Ni2CoSiGe5 (space group Imm2) by DFT (PBE) => volume per atom 15.2 Å³/atom
Mg2AgLi3C4O12 (space group P1) by DFT (PBEsol) => volume per atom 9.8 Å³/atom
Mo2WSi6 (space group Immm) by MACE-MPA-0 (machine-learned potential) => volume per atom 13.6 Å³/atom
Pd2LiSb (space group Fm-3m) by WC => volume per atom 15.8 Å³/atom